First-principles data

| Crystal | Space group | System | Method | Remark | Result |
|---|---|---|---|---|---|
| zinc-blende SiGe | - | Si-site Au (AuSi), an ordered alloy, charge +1, spin 1, about C1 symmetry, nucleus: Si with 4 Ge at 2.38 to 2.40 Å, 3.99 Å from the atom with the most spin | r2SCAN on HSE06 geometries | the ground state is unsure | net spin on the atom (in its Voronoi cell) 0.036 electrons |
| zinc-blende indium phosphide | F-43m | antisite P on the In sublattice (PIn), charge +1, spin 1/2, about C3v symmetry, nucleus: In with 4 P at 2.54 to 2.61 Å, 6.44 Å from the atom with the most spin, mean of 3 alike | r2SCAN on HSE06 geometries | its structure isn't quite that of the measured centre | net spin on the atom (in its Voronoi cell) 0.014 electrons |
| polar orthorhombic hafnium oxide | Pca21 | F-vacancy pair (FO–VO), charge 0, spin 1/2, on the O site with 3 Hf at a mean 2.10 Å and the O site with 4 Hf at a mean 2.18 Å, about C1 symmetry, nucleus: Hf with 7 O at 2.03 to 2.26 Å, 5.9 Å from the atom with the most spin | r2SCAN on HSE06 geometries | the electron may be partly the host's own | net spin on the atom (in its Voronoi cell) 0.004 electrons |
| β-silicon carbide | - | Si-site W (WSi), 3C polytype, charge 0, spin 1, about Td symmetry, nucleus: Si with 4 C at 1.88 to 1.89 Å, 6.18 Å from the atom with the most spin, mean of 12 alike | HSE06 | - | net spin on the atom (in its Voronoi cell) 0.002 electrons |
| α-Al2O3 | R-3c | Ga on Al's site next to Hf on Al's site, charge 0, spin 1/2, about C3 symmetry, nucleus: Hf with 6 O at 2.04 to 2.09 Å, part of the defect, 2.67 Å from the atom with the most spin | r2SCAN on HSE06 geometries | this charge is never the stable one | net spin on the atom (in its Voronoi cell) 0.213 electrons |
| rutile tin dioxide | P42/mnm | Sn-site Mn (MnSn), charge 0, spin 3/2, about D2h symmetry, nucleus: Sn with 6 O at 2.05 to 2.09 Å, 3.67 Å from the atom with the most spin, mean of 4 alike | r2SCAN on HSE06 geometries | - | net spin on the atom (in its Voronoi cell) 0.001 electrons |
| carbon (C) | Fd-3m | Zr at a substitutional site (ZrC), charge -1, spin 1/2, about D2d symmetry, nucleus: C with 4 C at 1.53 to 1.57 Å, 2.96 Å from the atom with the most spin, mean of 8 alike | r2SCAN on HSE06 geometries | - | net spin on the atom (in its Voronoi cell) 0.008 electrons |
| diamond cubic silicon | Fd-3m | Au-Na pair (Au_{Si}–Na_{i}), charge -1, spin 1/2, about C1 symmetry, nucleus: Si with 4 Si at 2.36 to 2.37 Å, 3.84 Å from the atom with the most spin | DD-PBE0 on HSE06 geometries | - | net spin on the atom (in its Voronoi cell) 0.032 electrons |
| hafnium silicate (HfSiO4) | I41/amd | Hf-site La (LaHf), charge +1, spin 1, about C1 symmetry, nucleus: La with 8 O at 2.31 to 2.46 Å, part of the defect, 4.84 Å from the atom with the most spin | DD-PBE0 on HSE06 geometries | the defect's images may have set the spin's place | net spin on the atom (in its Voronoi cell) 0.007 electrons |
| m-zirconia | - | Cl-Sc pair (ClO–ScZr), charge +1, spin 1/2, on the O site with 3 Zr at a mean 2.09 Å, about C1 symmetry, nucleus: Cl with 3 O at 2.40 to 2.73 Å, 1 Sc at 2.41 Å and 3 Zr at 2.54 to 3.09 Å, part of the defect, 2.4 Å from the atom with the most spin | r2SCAN on HSE06 geometries | this charge is never the stable one | net spin on the atom (in its Voronoi cell) 0.130 electrons |
| HZO (HfZrO4) | Pc | La-W pair (LaZr–WHf), polar orthorhombic phase, Hf and Zr in alternate (001) planes, charge -2, spin 3/2, about C1 symmetry, nucleus: Hf with 7 O at 2.04 to 2.25 Å, 3.41 Å from the atom with the most spin | r2SCAN on HSE06 geometries | - | net spin on the atom (in its Voronoi cell) 0.011 electrons |
| 2H-aluminum nitride | - | O-Zr pair (ON–ZrAl), charge 0, spin 1, about Cs symmetry, nucleus: Al with 4 N at 1.84 to 1.90 Å, 3.26 Å from the atom with the most spin, mean of 2 alike | PBEsol on HSE06 geometries | the ground state is unsure | net spin on the atom (in its Voronoi cell) 0.015 electrons |
| ZB gallium arsenide | - | C-vacancy pair (CAs–VAs), charge +1, spin 1/2, about Cs symmetry, nucleus: Ga with 4 As at 2.45 to 2.48 Å, 4.0 Å from the atom with the most spin, mean of 2 alike | DD-PBE0 on HSE06 geometries | this charge is never the stable one | net spin on the atom (in its Voronoi cell) 0.015 electrons |
| diamond-cubic germanium | - | Pt at a substitutional site (PtGe), at the measured lattice, charge -1, spin 1/2, about Cs symmetry, nucleus: Pt with 4 Ge at 2.37 to 2.39 Å, part of the defect and with the most spin | DD-PBE0 on HSE06 geometries | sensitive to the k-mesh | net spin on the atom (in its Voronoi cell) 0.214 electrons |
| monoclinic gallium oxide | - | Li-Zr pair (LiGa–ZrGa), charge +1, spin 1, on the Ga site with 4 O at a mean 1.84 Å and the Ga site with 6 O at a mean 2.00 Å, about C1 symmetry, nucleus: Ga with 4 O at 1.81 to 1.89 Å, 3.54 Å from the atom with the most spin | HSE06 | - | net spin on the atom (in its Voronoi cell) -0.006 electrons; net s spin on the atom (in its PAW sphere) -0.005 electrons; net p spin on the atom (in its PAW sphere) -0.010 electrons; net d spin on the atom (in its PAW sphere) 0.005 electrons |
| h-boron nitride | - | Al-N pair (AlB–NB), at the measured lattice, charge +1, spin 1/2, about C1 symmetry, nucleus: Al with 4 N at 1.74 to 2.04 Å, part of the defect, 2.75 Å from the atom with the most spin | r2SCAN on HSE06 geometries | - | net spin on the atom (in its Voronoi cell) 0.014 electrons |